| crystal | space group | method | result |
|---|---|---|---|
| Ag₄MgLa₃ | P4/mmm, no. 123 | r2SCAN meta-GGA | ρλ along the worst axis 18.1 ×10⁻¹⁶ Ω m²; charge-current spin polarization Pj -2 % |
| C₁₂H₁₅NO₅S | P2₁, no. 4 | r2SCAN+rVV10 | energy above the ground-state hull 196 meV atom⁻¹; cohesive energy per atom 4.75 eV/atom; calculated density 1.54 g cm⁻³ |